DFT results

1. B₈N₄As₃P [R3m, #160]: GGA-PBEsol energy of mixing from B2NP and B2NAs in the R3m structure 5.450 meV/atom